Relaxed structures from a DFT study of Li on Ga's site next to Sn on Ga's site in GaN (P63mc)

They can include metastable forms and reference structures, such as a clean host or a free molecule. Learned potentials proposed many of the starting structures, and made any amorphous part.

A periodic cell (Ga148LiN150Sn, charge +1), relaxed in HSE06:
300
Lattice="15.9242 0 0 -7.9621 13.7908 0 0 0 15.534" pbc="T T T"
Ga 6.38 1.845 0
Ga 9.543 1.845 0
Li -0.001 1.904 -0.001
Ga 3.232 1.877 0.022
Ga 12.691 1.877 0.022
Ga -4.776 10.103 0
Ga 4.775 10.102 0
Ga 7.961 10.093 0.001
Ga -6.374 12.806 0.032
Ga 6.372 12.806 0.032
Ga -3.18 12.87 0.001
Ga 3.179 12.87 0.001
N -0.001 1.708 1.944
N -1.668 4.638 1.919
N 1.666 4.638 1.919
N 4.794 4.602 1.948
N 7.961 4.598 1.949
N 11.129 4.602 1.948
N -3.197 7.365 1.948
N -0.001 7.353 1.948
N 3.196 7.365 1.948
N 6.372 7.355 1.95
N 9.551 7.355 1.95
N 3.183 1.84 1.961
N 6.37 1.839 1.951
N 9.553 1.839 1.951
N 12.74 1.84 1.961
N -4.778 10.108 1.951
N -1.594 10.113 1.95
N 1.593 10.113 1.95
N 4.777 10.108 1.951
N 7.961 10.105 1.953
N -6.365 12.838 1.963
N 6.363 12.838 1.963
N -3.186 12.87 1.953
N -0.001 12.871 1.95
N 3.185 12.87 1.953
Sn -0.001 3.629 2.529
Ga 1.602 0.877 2.593
Ga 4.785 0.913 2.595
Ga 7.961 0.917 2.59
Ga 11.138 0.913 2.595
Ga 14.321 0.877 2.593
Ga 3.232 3.677 2.597
Ga 6.379 3.677 2.589
Ga 9.544 3.677 2.589
Ga 12.691 3.677 2.597
Ga 4.784 6.44 2.589
Ga 7.961 6.435 2.588
Ga 11.139 6.44 2.589
Ga -1.61 6.476 2.59
Ga 1.609 6.476 2.59
Ga -3.187 9.199 2.59
Ga -0.001 9.2 2.586
Ga 3.186 9.199 2.59
Ga 6.369 9.189 2.591
Ga 9.554 9.189 2.591
Ga -4.765 11.937 2.599
Ga 4.764 11.936 2.599
Ga 7.961 11.931 2.608
Ga -1.59 11.951 2.589
Ga 1.589 11.951 2.589
N 4.778 0.918 4.543
N 7.961 0.918 4.54
N 11.145 0.918 4.543
N 3.185 3.676 4.543
N 6.37 3.676 4.54
N 9.553 3.676 4.54
N 12.738 3.676 4.543
N -1.593 6.434 4.539
N 1.592 6.434 4.539
N 4.776 6.434 4.541
N 7.961 6.434 4.54
N 11.147 6.434 4.541
N -3.184 9.193 4.541
N -0.001 9.192 4.538
N 3.183 9.193 4.541
N 6.368 9.192 4.542
N 9.555 9.192 4.542
N -4.774 11.947 4.546
N 4.773 11.947 4.546
N -1.592 11.951 4.54
N 1.591 11.951 4.54
N 1.599 0.91 4.551
N 14.323 0.91 4.551
N -0.001 3.675 4.6
N 7.961 11.948 4.553
Ga -0.001 1.801 5.2
Ga 3.188 1.834 5.185
Ga 6.372 1.838 5.179
Ga 9.551 1.838 5.179
Ga 12.735 1.834 5.185
Ga -1.617 4.61 5.204
Ga 1.615 4.61 5.204
Ga 4.784 4.598 5.182
Ga 7.961 4.597 5.179
Ga 11.139 4.598 5.182
Ga -3.19 7.358 5.181
Ga -0.001 7.358 5.181
Ga 3.188 7.358 5.181
Ga 6.37 7.353 5.179
Ga 9.553 7.353 5.179
Ga -4.777 10.108 5.182
Ga -1.592 10.113 5.178
Ga 1.591 10.113 5.178
Ga 4.776 10.108 5.182
Ga 7.961 10.105 5.183
Ga -6.365 12.861 5.188
Ga -3.182 12.868 5.181
Ga -0.001 12.87 5.178
Ga 3.181 12.868 5.181
Ga 6.364 12.861 5.188
N -0.001 1.834 7.142
N 3.185 1.839 7.136
N 6.37 1.839 7.13
N 9.553 1.839 7.13
N 12.738 1.839 7.136
N -1.595 4.598 7.14
N 1.594 4.598 7.14
N 4.778 4.596 7.13
N 7.961 4.596 7.13
N 11.145 4.596 7.13
N -3.185 7.354 7.13
N -0.001 7.354 7.13
N 3.184 7.354 7.13
N 6.369 7.354 7.13
N 9.554 7.354 7.13
N -4.778 10.11 7.132
N -1.593 10.112 7.129
N 1.591 10.112 7.129
N 4.776 10.11 7.132
N 7.961 10.109 7.132
N -6.369 12.868 7.137
N -3.184 12.87 7.131
N -0.001 12.871 7.13
N 3.183 12.87 7.131
N 6.368 12.868 7.137
Ga 1.596 0.915 7.772
Ga 4.781 0.917 7.765
Ga 7.961 0.918 7.766
Ga 11.142 0.917 7.765
Ga 14.327 0.915 7.772
Ga -0.001 3.677 7.771
Ga 3.189 3.677 7.771
Ga 6.371 3.677 7.766
Ga 9.552 3.677 7.766
Ga 12.734 3.677 7.771
Ga -1.593 6.44 7.773
Ga 1.592 6.44 7.773
Ga 4.778 6.436 7.767
Ga 7.961 6.435 7.766
Ga 11.145 6.436 7.767
Ga -3.184 9.194 7.766
Ga -0.001 9.195 7.766
Ga 3.183 9.194 7.766
Ga 6.369 9.191 7.767
Ga 9.554 9.191 7.767
Ga -4.774 11.948 7.766
Ga 4.773 11.948 7.766
Ga 7.961 11.946 7.765
Ga -1.591 11.951 7.766
Ga 1.59 11.951 7.766
N 1.592 0.919 9.727
N 4.78 0.918 9.717
N 7.961 0.919 9.718
N 11.143 0.918 9.717
N 14.331 0.919 9.727
N -0.001 3.679 9.721
N 3.185 3.681 9.72
N 6.37 3.677 9.718
N 9.553 3.677 9.718
N 12.738 3.681 9.72
N -1.593 6.437 9.722
N 1.592 6.437 9.722
N 4.777 6.437 9.718
N 7.961 6.436 9.718
N 11.146 6.437 9.718
N -3.184 9.194 9.718
N -0.001 9.195 9.717
N 3.183 9.194 9.718
N 6.369 9.193 9.719
N 9.554 9.193 9.719
N 7.961 11.947 9.716
N -4.775 11.95 9.718
N -1.592 11.952 9.719
N 1.591 11.952 9.719
N 4.774 11.95 9.718
Ga -0.001 1.845 10.349
Ga 3.193 1.842 10.342
Ga 12.73 1.842 10.342
Ga -6.369 12.863 10.342
Ga 6.368 12.863 10.342
Ga 6.371 1.84 10.352
Ga 9.552 1.84 10.352
Ga -1.593 4.599 10.359
Ga 1.592 4.599 10.359
Ga 4.78 4.6 10.352
Ga 7.961 4.598 10.353
Ga 11.143 4.6 10.352
Ga -3.187 7.356 10.353
Ga -0.001 7.358 10.354
Ga 3.186 7.356 10.353
Ga 6.37 7.354 10.353
Ga 9.553 7.354 10.353
Ga -4.777 10.111 10.352
Ga -1.592 10.113 10.353
Ga 1.591 10.113 10.353
Ga 4.776 10.111 10.352
Ga 7.961 10.109 10.353
Ga -3.183 12.871 10.353
Ga -0.001 12.871 10.353
Ga 3.182 12.871 10.353
N -0.001 1.845 12.32
N 3.192 1.843 12.296
N 6.37 1.84 12.307
N 9.553 1.84 12.307
N 12.731 1.843 12.296
N -1.596 4.598 12.308
N 1.595 4.598 12.308
N 4.781 4.6 12.305
N 7.961 4.598 12.306
N 11.142 4.6 12.305
N -3.189 7.359 12.304
N -0.001 7.359 12.305
N 3.188 7.359 12.304
N 6.37 7.356 12.306
N 9.553 7.356 12.306
N -4.779 10.114 12.306
N -1.593 10.115 12.307
N 1.592 10.115 12.307
N 4.778 10.114 12.306
N 7.961 10.112 12.308
N -6.372 12.863 12.298
N -3.186 12.873 12.308
N -0.001 12.872 12.307
N 3.185 12.873 12.308
N 6.37 12.863 12.298
Ga 1.597 0.919 12.876
Ga 4.781 0.92 12.937
Ga 7.961 0.92 12.939
Ga 11.142 0.92 12.937
Ga 14.326 0.919 12.876
Ga 3.19 3.682 12.931
Ga 6.371 3.679 12.94
Ga 9.552 3.679 12.94
Ga 12.733 3.682 12.931
Ga -1.595 6.443 12.935
Ga 1.594 6.443 12.935
Ga 4.778 6.439 12.939
Ga 7.961 6.436 12.94
Ga 11.145 6.439 12.939
Ga -3.185 9.196 12.939
Ga -0.001 9.197 12.941
Ga 3.184 9.196 12.939
Ga 6.368 9.192 12.94
Ga 9.555 9.192 12.94
Ga -4.775 11.95 12.935
Ga 4.774 11.95 12.935
Ga 7.961 11.946 12.936
Ga -1.592 11.953 12.941
Ga 1.591 11.953 12.941
Ga -0.001 3.695 12.985
N 1.782 0.803 14.823
N 14.141 0.803 14.823
N 4.786 0.919 14.895
N 7.961 0.919 14.894
N 11.137 0.919 14.895
N -0.001 3.736 14.902
N 3.196 3.685 14.888
N 6.372 3.679 14.894
N 9.551 3.679 14.894
N 12.727 3.685 14.888
N 4.779 6.442 14.894
N 7.961 6.437 14.894
N 11.143 6.442 14.894
N -1.605 6.464 14.888
N 1.604 6.464 14.888
N -3.186 9.203 14.893
N -0.001 9.201 14.895
N 3.185 9.203 14.893
N 6.368 9.193 14.895
N 9.555 9.193 14.895
N -4.771 11.947 14.893
N 4.77 11.947 14.893
N 7.961 11.941 14.897
N -1.593 11.955 14.896
N 1.592 11.955 14.896
Ga -1.592 4.613 15.471
Ga 1.591 4.613 15.471
Ga 4.787 4.609 15.527
Ga 7.961 4.601 15.53
Ga 11.136 4.609 15.527
Ga -3.193 7.366 15.527
Ga -0.001 7.361 15.521
Ga 3.191 7.366 15.527
Ga 6.371 7.354 15.531
Ga 9.551 7.354 15.531
Ga -1.592 10.116 15.53
Ga 1.591 10.116 15.53
Ga -0.001 12.871 15.532

A periodic cell (Ga148LiN150Sn, net moment 1 μB), relaxed in HSE06:
300
Lattice="15.9242 0 0 -7.9621 13.7908 0 0 0 15.534" pbc="T T T"
Ga 3.233 1.837 0.009
Ga 6.381 1.838 0
Ga 1.603 4.634 0.003
Ga 4.785 4.601 0.004
Ga 7.964 4.598 -0.001
Ga -0.01 7.366 0.003
Ga 3.191 7.367 0.005
Ga -4.774 10.103 0
Ga -1.594 10.114 -0.001
Ga 1.59 10.115 -0.001
Ga 4.773 10.106 0
Ga -6.351 12.827 0.001
Ga 6.351 12.832 -0.001
Ga -3.177 12.864 0
Ga 0 12.871 -0.001
N 12.739 1.839 1.948
N 11.145 4.598 1.949
N 9.552 7.355 1.95
N 0.002 1.833 2.013
N 3.187 1.838 1.957
N 6.371 1.839 1.953
N 9.554 1.839 1.951
N -1.599 4.604 1.957
N 1.605 4.606 1.966
N 4.78 4.597 1.955
N 7.962 4.598 1.952
N -3.189 7.359 1.952
N 0 7.358 1.957
N 3.189 7.359 1.956
N 6.37 7.355 1.951
N -4.779 10.113 1.953
N -1.593 10.115 1.953
N 1.593 10.115 1.952
N 4.778 10.113 1.953
N 7.961 10.114 1.95
N -6.369 12.869 1.952
N -3.185 12.871 1.953
N 0 12.872 1.952
N 3.185 12.872 1.951
N 6.369 12.87 1.95
Ga 1.615 0.904 2.616
Ga 4.785 0.917 2.594
Ga 7.964 0.919 2.59
Ga 11.143 0.92 2.589
Ga 14.308 0.906 2.612
Ga -0.001 3.713 2.601
Ga 3.189 3.682 2.597
Ga 6.373 3.678 2.59
Ga 9.555 3.679 2.586
Ga 12.738 3.683 2.588
Ga -1.598 6.442 2.59
Ga 1.595 6.445 2.595
Ga 4.779 6.437 2.591
Ga 7.963 6.436 2.588
Ga 11.146 6.436 2.585
Ga -3.185 9.194 2.589
Ga -0.001 9.197 2.589
Ga 3.184 9.197 2.591
Ga 6.37 9.193 2.589
Ga 9.554 9.192 2.588
Ga -4.773 11.946 2.592
Ga 4.773 11.949 2.591
Ga 7.961 11.948 2.592
Ga -1.591 11.951 2.589
Ga 1.592 11.952 2.589
N 4.779 0.919 4.543
N 7.962 0.919 4.541
N 11.146 0.919 4.54
N 0 3.681 4.546
N 3.186 3.676 4.548
N 6.371 3.677 4.541
N 9.554 3.677 4.539
N 12.738 3.676 4.54
N -1.594 6.438 4.542
N 1.593 6.439 4.546
N 4.778 6.436 4.542
N 7.961 6.436 4.541
N 11.145 6.436 4.538
N -3.185 9.195 4.541
N 0 9.197 4.54
N 3.185 9.196 4.542
N 6.369 9.194 4.541
N 9.553 9.193 4.54
N -4.778 11.952 4.543
N -1.592 11.953 4.541
N 1.592 11.953 4.54
N 4.777 11.952 4.541
N 7.961 11.952 4.542
N 1.595 0.916 4.553
N 14.329 0.917 4.55
Ga -0.001 1.841 5.182
Ga 3.189 1.838 5.185
Ga 6.372 1.839 5.179
Ga 9.554 1.84 5.177
Ga 12.735 1.841 5.183
Ga -1.596 4.6 5.18
Ga 1.593 4.599 5.183
Ga 4.78 4.598 5.178
Ga 7.963 4.597 5.178
Ga 11.146 4.598 5.176
Ga -3.187 7.356 5.177
Ga -0.003 7.358 5.176
Ga 3.186 7.357 5.178
Ga 6.371 7.355 5.178
Ga 9.555 7.354 5.177
Ga -4.778 10.111 5.178
Ga -1.593 10.113 5.178
Ga 1.591 10.114 5.178
Ga 4.777 10.113 5.179
Ga 7.962 10.111 5.178
Ga -6.37 12.866 5.186
Ga -3.184 12.87 5.179
Ga 0 12.871 5.178
Ga 3.184 12.872 5.178
Ga 6.369 12.868 5.185
N -0.001 1.838 7.129
N 3.185 1.835 7.132
N 6.37 1.838 7.13
N 9.554 1.839 7.128
N 12.739 1.837 7.13
N -1.594 4.597 7.127
N 1.59 4.596 7.134
N 4.78 4.598 7.129
N 7.962 4.597 7.129
N 11.145 4.598 7.125
N -3.188 7.355 7.126
N -0.002 7.358 7.124
N 3.187 7.356 7.129
N 6.369 7.354 7.131
N 9.554 7.354 7.129
N -4.778 10.112 7.129
N -1.593 10.113 7.129
N 1.592 10.114 7.13
N 4.777 10.113 7.13
N 7.961 10.111 7.129
N -6.37 12.87 7.134
N -3.185 12.87 7.129
N 0 12.871 7.129
N 3.184 12.871 7.129
N 6.369 12.87 7.133
Ga 1.589 0.92 7.774
Ga 4.779 0.917 7.766
Ga 7.963 0.919 7.765
Ga 11.147 0.92 7.766
Ga 14.332 0.921 7.774
Ga -0.008 3.674 7.773
Ga 3.188 3.675 7.756
Ga 6.371 3.677 7.766
Ga 9.556 3.678 7.766
Ga 12.738 3.679 7.767
Ga -1.594 6.436 7.766
Ga 1.589 6.441 7.755
Ga 4.777 6.436 7.766
Ga 7.963 6.435 7.766
Ga 11.147 6.434 7.768
Ga -3.186 9.191 7.766
Ga -0.002 9.194 7.766
Ga 3.184 9.195 7.765
Ga 6.369 9.193 7.766
Ga 9.554 9.192 7.766
Ga -4.777 11.949 7.766
Ga 7.961 11.949 7.768
Ga -1.592 11.951 7.766
Ga 1.592 11.952 7.766
Ga 4.775 11.952 7.766
N 1.594 0.917 9.72
N 4.781 0.916 9.718
N 7.962 0.918 9.717
N 11.143 0.917 9.716
N 14.33 0.919 9.72
N -0.007 3.673 9.724
N 3.19 3.673 9.707
N 6.369 3.676 9.719
N 9.553 3.677 9.717
N 12.734 3.675 9.706
N -1.592 6.443 9.706
N 1.589 6.443 9.706
N 4.774 6.434 9.721
N 7.96 6.435 9.719
N 11.147 6.434 9.718
N -3.185 9.194 9.716
N -0.001 9.196 9.718
N 3.183 9.193 9.718
N 6.368 9.191 9.719
N 9.553 9.192 9.718
N -4.775 11.948 9.716
N 4.773 11.948 9.716
N 7.961 11.947 9.718
N -1.591 11.951 9.717
N 1.591 11.951 9.718
Ga 3.187 1.835 10.344
Ga 12.736 1.844 10.347
Ga 1.581 4.593 10.294
Ga 3.18 7.354 10.35
Ga -6.369 12.866 10.349
Ga 6.367 12.869 10.349
Ga -0.002 1.837 10.406
Ga 6.372 1.837 10.353
Ga 9.554 1.84 10.353
Ga -1.604 4.604 10.39
Ga 4.776 4.594 10.351
Ga 7.963 4.596 10.354
Ga 11.151 4.594 10.359
Ga -3.182 7.352 10.359
Ga -0.009 7.354 10.351
Ga 6.369 7.353 10.354
Ga 9.556 7.352 10.355
Ga -4.777 10.109 10.353
Ga -1.595 10.112 10.352
Ga 1.59 10.113 10.354
Ga 4.775 10.111 10.352
Ga 7.962 10.11 10.355
Ga -3.184 12.867 10.352
Ga 0 12.871 10.353
Ga 3.184 12.871 10.353
N 1.792 4.713 12.23
N 0.011 1.761 12.319
N 3.199 1.827 12.301
N 6.372 1.836 12.307
N 9.55 1.837 12.306
N 12.728 1.84 12.299
N -1.66 4.649 12.277
N 4.783 4.594 12.309
N 7.957 4.596 12.307
N 11.127 4.594 12.309
N -3.197 7.376 12.307
N -0.009 7.367 12.306
N 3.186 7.36 12.306
N 6.365 7.351 12.308
N 9.55 7.353 12.307
N -4.778 10.108 12.305
N -1.596 10.117 12.306
N 1.589 10.114 12.308
N 4.773 10.105 12.305
N 7.959 10.106 12.308
N -6.355 12.837 12.301
N 6.356 12.842 12.301
N -3.181 12.865 12.306
N -0.001 12.871 12.306
N 3.181 12.869 12.307
Ga 1.592 0.899 12.883
Ga 4.788 0.907 12.938
Ga 7.965 0.917 12.941
Ga 11.146 0.922 12.934
Ga 14.331 0.912 12.877
Li -0.152 3.628 12.94
Ga 6.378 3.672 12.944
Ga 9.553 3.677 12.942
Ga 12.764 3.697 12.924
Ga -1.606 6.413 12.931
Ga 4.775 6.435 12.945
Ga 7.962 6.434 12.941
Ga 11.15 6.433 12.935
Ga -3.187 9.194 12.942
Ga -0.009 9.2 12.942
Ga 3.181 9.201 12.943
Ga 6.367 9.19 12.941
Ga 9.555 9.19 12.94
Ga -4.77 11.938 12.939
Ga 4.768 11.943 12.937
Ga 7.961 11.948 12.931
Ga -1.59 11.95 12.942
Ga 1.59 11.953 12.942
Ga 3.221 3.636 12.967
Ga 1.573 6.493 12.967
N 1.674 0.87 14.868
N 4.796 0.912 14.895
N 7.963 0.917 14.895
N 11.13 0.915 14.892
N 14.257 0.875 14.864
N 3.188 3.673 14.908
N 6.371 3.676 14.898
N 9.552 3.677 14.898
N 12.741 3.679 14.896
N 0.013 3.795 14.919
N 4.776 6.436 14.898
N 7.96 6.435 14.896
N 11.145 6.438 14.894
N -1.601 6.465 14.896
N 1.597 6.464 14.905
N -3.185 9.2 14.897
N -0.001 9.201 14.897
N 3.183 9.198 14.896
N 6.367 9.193 14.896
N 9.554 9.193 14.896
N -4.763 11.939 14.896
N 4.764 11.94 14.894
N -1.589 11.952 14.896
N 1.59 11.952 14.896
N 7.962 11.952 14.895
Ga 9.547 1.84 15.531
Sn 0.004 1.88 15.471
Ga 12.694 1.851 15.528
Ga -1.598 4.635 15.518
Ga 11.148 4.599 15.526
Ga -3.19 7.363 15.529
Ga 6.371 7.354 15.532
Ga 9.554 7.353 15.529
Ga 7.962 10.106 15.53
Ga 3.178 12.869 15.531

A periodic cell (Ga148LiN150Sn, charge -1), relaxed in HSE06:
300
Lattice="15.9242 0 0 -7.9621 13.7908 0 0 0 15.534" pbc="T T T"
Ga -4.773 10.105 -0.001
Ga 4.772 10.105 -0.001
N -0.001 1.829 2.008
N 3.186 1.838 1.951
N 6.371 1.839 1.953
N 9.552 1.839 1.953
N 12.737 1.838 1.951
N -1.606 4.606 1.961
N 1.605 4.606 1.961
N 4.781 4.598 1.951
N 7.961 4.598 1.953
N 11.142 4.598 1.951
N -3.19 7.36 1.951
N -0.001 7.358 1.951
N 3.189 7.36 1.951
N 6.371 7.356 1.951
N 9.552 7.356 1.951
N -4.779 10.113 1.954
N -1.594 10.115 1.953
N 1.592 10.115 1.953
N 4.778 10.113 1.954
N 7.961 10.114 1.951
N -6.369 12.868 1.952
N -3.185 12.871 1.953
N -0.001 12.872 1.953
N 3.184 12.871 1.953
N 6.368 12.868 1.952
Ga 1.614 0.907 2.61
Ga 4.781 0.919 2.59
Ga 7.961 0.919 2.59
Ga 11.142 0.919 2.59
Ga 14.309 0.907 2.61
Ga -0.001 3.713 2.589
Ga 3.186 3.684 2.588
Ga 6.37 3.68 2.587
Ga 9.553 3.68 2.587
Ga 12.737 3.684 2.589
Ga -1.596 6.442 2.587
Ga 1.595 6.442 2.587
Ga 4.777 6.437 2.585
Ga 7.961 6.436 2.587
Ga 11.146 6.437 2.585
Ga -3.185 9.194 2.588
Ga -0.001 9.193 2.585
Ga 3.184 9.194 2.588
Ga 6.369 9.192 2.588
Ga 9.554 9.192 2.588
Ga -4.774 11.948 2.591
Ga 4.772 11.948 2.591
Ga 7.962 11.949 2.591
Ga -1.592 11.951 2.589
Ga 1.591 11.951 2.589
N 1.595 0.917 4.55
N 4.778 0.919 4.541
N 7.961 0.919 4.542
N 11.145 0.919 4.541
N 14.328 0.917 4.55
N -0.001 3.68 4.538
N 3.186 3.676 4.542
N 6.37 3.677 4.54
N 9.553 3.677 4.54
N 12.737 3.676 4.542
N -1.594 6.439 4.54
N 1.593 6.439 4.54
N 4.778 6.436 4.539
N 7.961 6.436 4.541
N 11.145 6.436 4.539
N -3.186 9.195 4.541
N -0.001 9.196 4.539
N 3.185 9.195 4.541
N 6.37 9.194 4.541
N 9.553 9.194 4.541
N -4.778 11.952 4.543
N -1.593 11.952 4.541
N 1.592 11.952 4.541
N 4.777 11.952 4.543
N 7.961 11.952 4.543
Ga -0.001 1.844 5.181
Ga 3.188 1.841 5.185
Ga 6.37 1.84 5.179
Ga 9.553 1.84 5.179
Ga 12.735 1.841 5.185
Ga -1.593 4.599 5.179
Ga 1.592 4.599 5.179
Ga 4.777 4.598 5.178
Ga 7.961 4.597 5.178
Ga 11.146 4.598 5.178
Ga -3.186 7.355 5.178
Ga -0.001 7.356 5.176
Ga 3.184 7.355 5.178
Ga 6.368 7.354 5.179
Ga 9.555 7.354 5.179
Ga -4.777 10.112 5.179
Ga -1.592 10.112 5.178
Ga 1.591 10.112 5.178
Ga 4.776 10.112 5.179
Ga 7.961 10.112 5.18
Ga -6.37 12.869 5.187
Ga -3.185 12.871 5.179
Ga -0.001 12.871 5.179
Ga 3.183 12.871 5.179
Ga 6.369 12.869 5.187
N -0.001 1.839 7.126
N 3.185 1.837 7.13
N 6.369 1.839 7.129
N 9.554 1.839 7.129
N 12.738 1.837 7.13
N -1.592 4.596 7.124
N 1.591 4.596 7.124
N 4.778 4.598 7.126
N 7.961 4.597 7.13
N 11.145 4.598 7.126
N -3.187 7.355 7.127
N -0.001 7.357 7.123
N 3.186 7.355 7.126
N 6.369 7.354 7.13
N 9.554 7.354 7.13
N -4.778 10.112 7.13
N -1.593 10.113 7.129
N 1.592 10.113 7.129
N 4.777 10.112 7.13
N 7.961 10.112 7.13
N -6.37 12.871 7.134
N -3.185 12.871 7.129
N -0.001 12.871 7.13
N 3.183 12.871 7.129
N 6.369 12.871 7.134
Ga 1.588 0.924 7.777
Ga 4.776 0.92 7.768
Ga 7.961 0.92 7.767
Ga 11.147 0.92 7.768
Ga 14.335 0.924 7.777
Ga -0.001 3.678 7.787
Ga 3.181 3.68 7.769
Ga 6.367 3.679 7.769
Ga 9.556 3.679 7.769
Ga 12.742 3.68 7.77
Ga -1.591 6.433 7.769
Ga 1.59 6.433 7.769
Ga 4.774 6.434 7.771
Ga 7.961 6.435 7.769
Ga 11.149 6.434 7.771
Ga -3.184 9.19 7.769
Ga -0.001 9.19 7.769
Ga 3.183 9.19 7.769
Ga 6.368 9.192 7.769
Ga 9.554 9.192 7.769
Ga -4.777 11.951 7.768
Ga -1.593 11.95 7.768
Ga 1.592 11.95 7.768
Ga 4.776 11.951 7.768
Ga 7.961 11.951 7.77
N 1.594 0.919 9.72
N 4.782 0.916 9.717
N 7.961 0.918 9.718
N 11.141 0.916 9.717
N 14.329 0.919 9.72
N -0.001 3.676 9.721
N 3.189 3.675 9.706
N 6.37 3.677 9.718
N 9.553 3.677 9.718
N 12.734 3.675 9.706
N -1.591 6.441 9.705
N 1.59 6.442 9.705
N 4.775 6.434 9.72
N 7.961 6.435 9.72
N 11.147 6.434 9.72
N -3.185 9.193 9.717
N -0.001 9.196 9.717
N 3.184 9.193 9.717
N 6.369 9.192 9.72
N 9.554 9.192 9.72
N -4.775 11.948 9.717
N 4.773 11.948 9.717
N 7.961 11.948 9.719
N -1.592 11.951 9.719
N 1.591 11.951 9.719
Ga 3.185 1.845 10.349
Ga 12.738 1.845 10.349
Ga 6.369 1.84 10.355
Ga 9.554 1.84 10.354
Ga -0.001 1.852 10.416
Ga -1.59 4.597 10.398
Ga 1.589 4.597 10.398
Ga 4.768 4.592 10.364
Ga 7.961 4.595 10.357
Ga 11.155 4.592 10.364
Ga -3.176 7.348 10.362
Ga -0.001 7.347 10.357
Ga 3.175 7.348 10.362
Ga 6.366 7.351 10.358
Ga 9.557 7.351 10.358
Ga -4.775 10.11 10.356
Ga -1.592 10.11 10.356
Ga 1.591 10.11 10.356
Ga 4.774 10.11 10.356
Ga 7.961 10.111 10.357
Ga -6.369 12.873 10.352
Ga -3.185 12.871 10.355
Ga -0.001 12.87 10.354
Ga 3.184 12.871 10.355
Ga 6.368 12.873 10.352
N -0.001 1.747 12.322
N 3.201 1.836 12.3
N 6.375 1.836 12.307
N 9.548 1.836 12.307
N 12.722 1.836 12.3
N -1.673 4.644 12.28
N 1.672 4.643 12.28
N 4.799 4.592 12.312
N 7.961 4.595 12.309
N 11.124 4.592 12.312
N -3.194 7.375 12.309
N -0.001 7.362 12.306
N 3.193 7.375 12.309
N 6.37 7.354 12.31
N 9.553 7.354 12.31
N -4.776 10.109 12.307
N -1.592 10.116 12.309
N 1.59 10.116 12.309
N 4.775 10.109 12.307
N 7.961 10.108 12.31
N -6.353 12.838 12.302
N 6.352 12.838 12.302
N -3.18 12.868 12.308
N -0.001 12.871 12.308
N 3.179 12.868 12.308
Ga 1.593 0.914 12.875
Ga 4.778 0.921 12.935
Ga 7.961 0.918 12.941
Ga 11.144 0.921 12.935
Ga 14.33 0.914 12.875
Li -0.001 3.717 12.884
Ga 3.153 3.695 12.925
Ga 6.37 3.677 12.942
Ga 9.553 3.677 12.942
Ga 12.77 3.695 12.925
Ga -1.591 6.403 12.925
Ga 1.59 6.403 12.925
Ga 4.767 6.43 12.934
Ga 7.961 6.433 12.94
Ga 11.156 6.43 12.935
Ga -3.183 9.192 12.941
Ga -0.001 9.184 12.94
Ga 3.182 9.192 12.941
Ga 6.366 9.19 12.94
Ga 9.556 9.19 12.94
Ga -4.769 11.942 12.938
Ga -1.59 11.949 12.942
Ga 1.589 11.949 12.942
Ga 4.768 11.942 12.938
Ga 7.962 11.953 12.93
N 1.673 0.87 14.866
N 4.796 0.913 14.895
N 7.961 0.916 14.897
N 11.127 0.913 14.895
N 14.25 0.871 14.866
N 3.189 3.677 14.9
N 6.373 3.676 14.9
N 9.55 3.676 14.9
N 12.734 3.677 14.9
N -0.001 3.794 14.944
N 4.778 6.438 14.896
N 7.961 6.436 14.897
N 11.145 6.438 14.896
N -1.602 6.464 14.895
N 1.601 6.464 14.895
N -3.185 9.2 14.898
N -0.001 9.201 14.897
N 3.184 9.2 14.898
N 6.368 9.194 14.897
N 9.554 9.194 14.897
N -4.764 11.939 14.897
N 4.763 11.939 14.897
N -1.59 11.951 14.898
N 1.588 11.951 14.898
N 7.961 11.953 14.896
Ga 3.231 1.85 15.528
Ga 6.378 1.84 15.531
Ga 9.545 1.84 15.531
Sn -0.001 1.883 15.458
Ga 12.692 1.85 15.528
Ga -1.602 4.633 15.516
Ga 1.6 4.633 15.516
Ga 4.777 4.598 15.525
Ga 7.961 4.598 15.532
Ga 11.146 4.599 15.525
Ga -3.186 7.362 15.526
Ga -0.001 7.358 15.522
Ga 3.185 7.362 15.526
Ga 6.368 7.353 15.528
Ga 9.555 7.353 15.528
Ga -1.591 10.112 15.53
Ga 1.59 10.112 15.53
Ga 7.961 10.107 15.529
Ga -6.351 12.833 15.532
Ga 6.35 12.833 15.532
Ga -3.178 12.868 15.532
Ga -0.001 12.87 15.532
Ga 3.177 12.868 15.532
